Calculated properties

At the rev-vdW-DF2 level, the Pt_Ta defect 0.8 Å beneath the Si-terminated (10-12) surface of TaSi2 shows a closest platinum–tantalum contact distance of 3.02 angstrom.